crystal, symmetry, case, functional, volume [Å³/atom]
PtI₂Br, #15, (001) plane strained biaxially by +2%, GGA-PBEsol, 31.7